Calculated properties

HSE06 + transition-state theory with r²SCAN prefactors run on interstitial H in amorphous In2O3 (in cells of 150 atoms), 150-atom cell, configuration 4 (remark: a learned potential made the glass; the activation energy is too high, to judge by measurements on In-Ga-Zn oxides) finished: log D (base 10, D in cm²/s) for the +1 charge state at 100 °C = -17.8, log D (base 10, D in cm²/s) for the +1 charge state at 200 °C = -14.2, log D (base 10, D in cm²/s) for the +1 charge state at 300 °C = -12.0, log D (base 10, D in cm²/s) for the +1 charge state at 400 °C = -10.4
HISS + transition-state theory with r²SCAN prefactors run on O-site vacancy in the amorphous phase of InGaZnO4, 168-atom cell, configuration 4 (remark: a learned potential made the glass; not checked against measurements) finished: log10 of the defect diffusion coefficient in cm²/s at 100 °C, with the Fermi level at the CBM and trapping at charge 0 = -24.2, log10 of the defect diffusion coefficient in cm²/s at 200 °C, with the Fermi level at the CBM and trapping at charge 0 = -19.3, log10 of the defect diffusion coefficient in cm²/s at 300 °C, with the Fermi level at the CBM and trapping at charge 0 = -16.1